Simulation summary

## Al3N2As in Cm, point defect Ge_As, 1 in 5
PBE results
energy of substitution: 0.13 eV

## Fe12Pt2SiGe in I4/mmm
LDA results
remark: doubtful: it includes the strain energy of another functional's geometry
ΔEf: -0.07 eV/atom

## SnBiSbTe4 in R3m, 2D form, 1 layer
rev-vdW-DF2 results
average nearest-neighbor distance: 3.092 Å
out-of-plane distance between the outermost atoms: 11.25 Å
lattice parameter a: 4.373 Å

## SnSiO4 in Cmmm, point defect F_O (3-fold site), 1 in 16
PBEsol results
lattice parameter a: 6.460 Å
b-axis lattice constant: 6.479 Å
unit-cell edge length c: 2.944 Å
average distance from the impurity site to its closest neighbour: 1.762 Å
relative change in volume per atom: 3.095 %

## Cd2Sn3O8 in C2/m, neutral Sn-on-Cd antisite, 26-atom cell, from the pure elements
MACE-MPA-0 (machine-learned potential) results
energy of formation: 0.24 eV

## MgMnN2(110) surface in I-42d, 8.0 Å film
RPBE results
remark: doubtful
average DOS within approximately ±0.2 eV of the Fermi level: 0.682 states/eV per atom

## BaSrCuO2Br in R3m, (11-20) surface, 8.2 Å film
HSE06 results
ionization potential (IP): 4.17 eV

## NbWS2Se2, 2D form
PBEsol+SOC results
remark: doubtful
average DOS within approximately ±0.4 eV of the Fermi level: 0.473 states/eV per atom

## In5AlTe6, sheet
HSE06@PBE results
computed electronic band gap: 2.18 eV

## Mg3Au(0001) surface in P6_3/mmc, 12.7 Å film
SevenNet-l3i5 (machine-learned potential) results
surface energy: 0.63 J/m^2

## iron sesquioxide in R-3c
vdW-DF-C09 results
average DOS within approximately ±0.2 eV of the Fermi level: 0.795 states/eV per atom
spin polarization P close to the Fermi level: -98.86 %
maximum site-projected spin moment: 0.932 μB
measured: Fe2O3 (α, corundum, R-3c): ordered moment = 5 μB (for Fe)

## Ag3Zn(010) surface in C2/m, 8.5 Å film
LDA results
work function Φ: 4.64 eV

## Ga2AlAs3 in Imm2, (100) surface, 10.0 Å film
r²SCAN+D3(BJ)-ATM results
ionization potential (IP): 5.31 eV

## Al5As4Sb(100) surface in I-4m2, 8.2 Å film
HSE06 results
ionization potential (IP): 5.45 eV

## PtNiSi2 in P4mm, point defect Pb_Pt, 12.5% Pb
optB88-vdW results
average DOS within approximately ±0.4 eV of the Fermi level: 0.397 states/eV per atom

## HfSeTe in P-3m1, 2D form, 4 layers
PBE+D3(BJ) results
energy of cleavage: 0.50 J/m^2